r²SCAN + spin-orbit coupling gives holes in Bi2Sb2Te3Se3 (space group R3m) (remark: The undoped crystal's own electrons and holes change the coefficient by 10 μV/K or more up to 10¹⁹ per cm³ at 300 K, up to 10²⁰ at 600 K and up to 10²⁰ at 900 K, and the second set's often at heavier doping and lower temperature too. Those values hang on the gap, and on giving electrons and holes the same relaxation time. r2SCAN usually makes a gap too narrow. HSE06 gives these bands a gap of 0.06 eV) a Seebeck coefficient at 600 K (doping 1e+18 per cm³) of 60 μV/K, a Seebeck coefficient at 600 K (doping 1e+19 per cm³) of 123 μV/K and a Seebeck coefficient at 600 K (doping 1e+21 per cm³) of 60 μV/K.
HSE06 + spin-orbit coupling gives positive charge carriers (holes) in ZnC4O4·2H2O (space group C2/c, no. 15) (remark: The holes are so heavy that they may hop rather than move in bands, which the calculation assumes) a Seebeck coefficient at 600 K (doping 1e+18 per cm³) of 803 μV/K, a Seebeck coefficient at 600 K (doping 1e+19 per cm³) of 604 μV/K, a Seebeck coefficient at 600 K (doping 1e+20 per cm³) of 406 μV/K and a Seebeck coefficient at 600 K (doping 1e+21 per cm³) of 208 μV/K.
r²SCAN + spin-orbit coupling gives conduction-band electrons in As8Te9 (space group R-3m, no. 166) (remark: The undoped crystal's own electrons and holes change the coefficient by 10 μV/K or more up to 10¹⁹ per cm³ at 300 K, up to 10²⁰ at 600 K and up to 10²⁰ at 900 K, and the second set's often at heavier doping and lower temperature too. Those values hang on the overlap, and on giving electrons and holes the same relaxation time. r2SCAN can close a real gap. HSE06 gives these bands no gap) a Seebeck coefficient at 600 K (doping 1e+18 per cm³) of -21 μV/K.
HSE06 + spin-orbit coupling gives conduction-band electrons in Sb4SiTe7 (space group P-3m1, no. 164) a Seebeck coefficient at 600 K (doping 1e+18 per cm³) of 31 μV/K and a Seebeck coefficient at 600 K (doping 1e+20 per cm³) of -126 μV/K.